## 4H-silicon carbide, Mo_C center, 4H, neutral Mo_C(h), relaxed off-center, Mo_i–V_C-like
HSE06 hybrid DFT results
remark: from a small supercell, whose images affect the defect strongly
on-site IFC of Mo (softest axis): 21.5 eV/Å²
Mo self-force constant in the principal direction of intermediate stiffness: 32.9 eV/Å²
largest eigenvalue of the on-site force-constant matrix of Mo: 42.1 eV/Å²